MnNi4Ge, (100) thin film, thickness t ≈ 11 Å (ordered-cell indices)
functional: DFT-PBEsol
net magnetic moment μ: 0.64 μB per atom

ZnMoF6 (R-3, #148)
functional: DFT-r2SCAN
net magnetic moment μ: 0.25 μB per atom

WCoPt2 (Cmcm, #63)
functional: LAK
net magnetic moment μ: 0.54 μB per atom

La2ZnVO6 (R-3, #148), (11-20)-oriented surface, 11.1 Å thin film
functional: DFT-r2SCAN
net magnetic moment μ: 0.10 μB per atom

Co2Pt (C2/m, #12), (1 0 0)-oriented surface, 7.7 Å thin film
functional: DFT-r2SCAN
net magnetic moment μ: 1.49 μB per atom

Ag2Cr2SiS6 (C2/m), (010) surface, 15.4 Å film
functional: HSE12
remark: not the ground state
net magnetic moment μ: 0.55 μB per atom

Fe7Co2 (P-3m1), (10-10) surface, 13.7 Å film
functional: optPBE-vdW
net magnetic moment μ: 2.34 μB per atom

ScTiCo8Au2 (P-4m2, #115)
functional: DFT-PBEsol
net magnetic moment μ: 0.84 μB per atom